Simulation summary

Within r2SCAN, monoclinic Pt<sub>5</sub>Si (#12) is found to have an interband imaginary permittivity ε″ at 3 eV of 13 and an interband imaginary permittivity ε″ at 5 eV of 8.1. Within r2SCAN, orthorhombic GaMg<sub>6</sub>Pt<sub>2</sub> (#71) is found to have an interband imaginary permittivity ε″ at 0.5 eV of 142, an interband imaginary permittivity ε″ at 0.75 eV of 62, an interband imaginary permittivity ε″ at 1 eV of 45, an interband imaginary permittivity ε″ at 1.25 eV of 36, an interband imaginary permittivity ε″ at 1.5 eV of 26 and an interband imaginary permittivity ε″ at 2 eV of 15. orthorhombic Cu<sub>6</sub>HfZn<sub>6</sub> (#71) was studied in r2SCAN, where its interband imaginary permittivity ε″ at 0.5 eV equals 151, its interband imaginary permittivity ε″ at 0.75 eV equals 97, its interband imaginary permittivity ε″ at 1 eV equals 52, its interband imaginary permittivity ε″ at 1.25 eV equals 31, its interband imaginary permittivity ε″ at 1.5 eV equals 22 and its interband imaginary permittivity ε″ at 2 eV equals 14. Within r2SCAN, monoclinic In<sub>2</sub>Pt<sub>2</sub>Sr (#11) is found to have an interband imaginary permittivity ε″ at 0.5 eV of 70, an interband imaginary permittivity ε″ at 0.75 eV of 42, an interband imaginary permittivity ε″ at 1 eV of 37, an interband imaginary permittivity ε″ at 1.25 eV of 27, an interband imaginary permittivity ε″ at 1.5 eV of 22 and an interband imaginary permittivity ε″ at 2 eV of 15. Within r2SCAN, Hf2Cu2Al3 (Cmcm) is found to have an interband imaginary permittivity ε″ at 3 eV of 17 and an interband imaginary permittivity ε″ at 5 eV of 9.0. Within r2SCAN, orthorhombic RuY<sub>3</sub> (#63) is found to have an interband imaginary permittivity ε″ at 3 eV of 15 and an interband imaginary permittivity ε″ at 5 eV of 4.9. Within r2SCAN, monoclinic Ag<sub>2</sub>Ba<sub>3</sub>Zn<sub>4</sub> (#12) is found to have an interband imaginary permittivity ε″ at 3 eV of 3.6 and an interband imaginary permittivity ε″ at 5 eV of 3.6. orthorhombic AlMgPd<sub>2</sub>Sr<sub>2</sub> (#72) was studied in r2SCAN, where its interband imaginary permittivity ε″ at 3 eV equals 5.9 and its interband imaginary permittivity ε″ at 5 eV equals 2.8. monoclinic N<sub>4</sub>ScTiZr<sub>2</sub> (#10) was studied in r2SCAN, where its interband imaginary permittivity ε″ at 0.5 eV equals 50, its interband imaginary permittivity ε″ at 0.75 eV equals 16, its interband imaginary permittivity ε″ at 1 eV equals 6.9, its interband imaginary permittivity ε″ at 1.25 eV equals 3.8, its interband imaginary permittivity ε″ at 1.5 eV equals 2.6 and its interband imaginary permittivity ε″ at 2 eV equals 1.6. Within r2SCAN, tetragonal AgPd<sub>5</sub>Y<sub>2</sub> (#139) is found to have an interband imaginary permittivity ε″ at 3 eV of 17 and an interband imaginary permittivity ε″ at 5 eV of 8.9. rhombohedral CGaTi<sub>2</sub> (#166) was studied in r2SCAN, where its interband imaginary permittivity ε″ at 0.5 eV equals 24, its interband imaginary permittivity ε″ at 0.75 eV equals 31, its interband imaginary permittivity ε″ at 1 eV equals 29, its interband imaginary permittivity ε″ at 1.25 eV equals 19, its interband imaginary permittivity ε″ at 1.5 eV equals 20 and its interband imaginary permittivity ε″ at 2 eV equals 23. Within r2SCAN, tetragonal As<sub>3</sub>SiTi<sub>2</sub> (#115) is found to have an interband imaginary permittivity ε″ at 3 eV of 23 and an interband imaginary permittivity ε″ at 5 eV of 14. Within r2SCAN, ScHf3Ge4 (Pm) is found to have an interband imaginary permittivity ε″ at 0.5 eV of 32, an interband imaginary permittivity ε″ at 0.75 eV of 34, an interband imaginary permittivity ε″ at 1 eV of 31, an interband imaginary permittivity ε″ at 1.25 eV of 27, an interband imaginary permittivity ε″ at 1.5 eV of 24 and an interband imaginary permittivity ε″ at 2 eV of 19. ScHfNiSi2 (C2/m) was studied in r2SCAN, where its interband imaginary permittivity ε″ at 3 eV equals 12 and its interband imaginary permittivity ε″ at 5 eV equals 9.9. Within r2SCAN, orthorhombic Pd<sub>6</sub>ScY<sub>5</sub> (#71) is found to have an interband imaginary permittivity ε″ at 0.5 eV of 10, an interband imaginary permittivity ε″ at 0.75 eV of 4.7, an interband imaginary permittivity ε″ at 1 eV of 5.1, an interband imaginary permittivity ε″ at 1.25 eV of 12, an interband imaginary permittivity ε″ at 1.5 eV of 14 and an interband imaginary permittivity ε″ at 2 eV of 7.6. orthorhombic Ag<sub>7</sub>MgZn<sub>5</sub> (#44) was studied in r2SCAN, where its interband imaginary permittivity ε″ at 0.5 eV equals 91, its interband imaginary permittivity ε″ at 0.75 eV equals 36, its interband imaginary permittivity ε″ at 1 eV equals 29, its interband imaginary permittivity ε″ at 1.25 eV equals 26, its interband imaginary permittivity ε″ at 1.5 eV equals 24 and its interband imaginary permittivity ε″ at 2 eV equals 20.